| Formula | Symmetry | System | experiment | Method | Remark | Result |
|---|---|---|---|---|---|---|
| WFeB | Pnma | no spin | - | r²SCAN | - | calculated energy band gap 0.00 eV |
| CdFe2SnO6 | Pbcm | - | - | r2SCAN+U | - | net spin moment 0.00 Bohr magnetons per atom |
| LaNi2Rh5B2 | Cmmm | (041) surface | - | PBEsol | - | workfunction 4.18 eV |
| Cu6Zn9Te2 | P-4m2 | - | - | r2SCAN+rVV10 | - | crystal density 7.57 g/cm^3; energy relative to the most stable decomposition products 137 meV per atom; cohesive energy per atom 2.72 eV per atom; electronic density of states at the Fermi level N(EF) 0.25 per eV per atom |
| Fe8Rh7Ag | Pm-3m | double counting: fixed, bands: r2scan, kelvin: 600 | - | r2SCAN+DMFT at 600 K with a fixed double counting | - | DMFT magnetic-ion character of the band-edge states (lesser of the two edge values, 0 if there is no gap or a broad band defines it) 0.00 %; DMFT average long-lived local moment per Fe atom 2.78 Bohr magnetons |
| Na3Li2Fe3Zr2Ti2O15 | P3 | - | - | r²SCAN | - | bulk modulus B0 108 GPa |
| Zn3VO5 | C2/m | - | - | r2SCAN+U | - | calculated energy band gap 1.28 eV |
| Al2ZrO5 | C2/c | - | - | HSE06 | - | calculated energy band gap 4.68 eV |
| Ti5As2 | Cmmm | - | - | r2SCAN+rVV10 | - | largest local moment 0.63 Bohr magnetons; spontaneous magnetization 0.00 T; magnitude of the spin polarisation P at the Fermi energy 0.00 %; energy of the lowest non-ferromagnetic order relative to the ferromagnetic state -21 meV per magnetic atom |
| Cd3MnFe7GaS16 | C2 | - | - | r²SCAN | - | bulk modulus B0 36 GPa |
| ZnCr2TiN2 | P63/mmc | double counting: following, bands: pbesol, kelvin: 600 | - | PBEsol+DMFT at 600 K | - | DMFT magnetic-ion character of the band-edge states (lesser of the two edge values, 0 if there is no gap or a broad band defines it) 0.00 % |
| SiS2 | P42/nmc | - | - | r²SCAN | - | bulk modulus B0 28 GPa |
| YMnCoSi2 | I-4m2 | - | - | r²SCAN | - | formation energy -0.67 eV per atom |
| Ti3Os2O10 | P42/mnm | - | - | r2SCAN+U | - | largest local moment 0.75 Bohr magnetons; spontaneous magnetization 0.00 T; energy of the lowest non-ferromagnetic order relative to the ferromagnetic state -137.9 meV per magnetic atom |
| TiTe | Pnma | double counting: fixed, bands: r2scan, kelvin: 600 | - | r2SCAN+DMFT at 600 K with a fixed double counting, paramagnetic | - | DMFT bandgap Eg in the PM phase 0.0 eV; maximum persistent local moment μ_loc (one Cartesian component, paramagnetic DMFT) 0.37 Bohr magnetons; maximum instantaneous local moment along a single axis (DMFT) 1.69 Bohr magnetons |
| Ta3Ni2Ga | P4/mmm | - | - | r²SCAN | - | formation energy -0.16 eV per atom |
| (ClOF3)(ClF3) | P212121 | - | - | r2SCAN+rVV10 | - | formation energy -0.65 eV per atom |
| Ta2V4InSn | P4/mmm | (100) surface | - | r²SCAN | - | γ_surf 1.82 J/m² |
| Y3Ni6N | Cm | - | - | r²SCAN | the magnetic order is undecided | net spin moment 0.19 Bohr magnetons per atom |
| CrHfF6 (001) surface | I4/mmm | - | - | r²SCAN | - | γ_surf 0.18 J/m² |
| TaSb7Se13 | R3m | no spin | - | r2SCAN+rVV10 | - | crystal density 5.05 g/cm^3; cohesive energy per atom 3.27 eV per atom |
| Mg3AgSb3 | R-3m | - | - | r2SCAN+rVV10 | - | crystal density 5.18 g/cm^3; energy relative to the most stable decomposition products 53 meV per atom; cohesive energy per atom 2.73 eV per atom; electronic density of states at the Fermi level N(EF) 0.16 per eV per atom |
| CdFe2S4 | I-42m | - | - | HSE06 | - | calculated energy band gap 1.74 eV |
| Mo2Re2H3 (010) surface | Pbam | - | - | PBEsol | - | workfunction 4.35 eV |
| FePd6AlB | P4 | - | - | r²SCAN | - | largest local moment 3.52 Bohr magnetons; spontaneous magnetization 0.00 T; magnitude of the spin polarisation P at the Fermi energy 0.00 %; energy of the lowest non-ferromagnetic order relative to the ferromagnetic state -16 meV per magnetic atom |
| YZn2MoO6 | Pca21 | - | - | r²SCAN | - | crystal density 5.64 g/cm^3; energy relative to the most stable decomposition products 55 meV per atom; cohesive energy per atom 5.34 eV per atom; electronic density of states at the Fermi level N(EF) 0.12 per eV per atom |
| 1T-ZrTe2 | - | - | - | r2SCAN+rVV10 | - | cell volume per atom 30.9 Å3/atom |
| CoSbO3 | Pca21 | - | - | r2SCAN+U+rVV10 | - | crystal density 6.24 g/cm^3; energy relative to the most stable decomposition products 57 meV per atom |
| gadolinium aluminum garnet (Gd3Al5O12) | - | - | optical gap 5.87 eV (garnet, UV/vis absorption) | HSE06 | - | calculated Eg (direct) 5.99 eV |
| TiO | P-62m | (11-20) surface | - | r²SCAN | - | γ_surf 1.86 J/m² |
| WBi3 | P3m1 | - | - | r2SCAN+rVV10 | - | crystal density 11.00 g/cm^3; energy relative to the most stable decomposition products 50 meV per atom; cohesive energy per atom 3.96 eV per atom; electronic density of states at the Fermi level N(EF) 0.21 per eV per atom |
| LaNiO2 | C2/m | - | - | r2SCAN+U | - | energy of the lowest non-ferromagnetic order relative to the ferromagnetic state -3 meV per magnetic atom |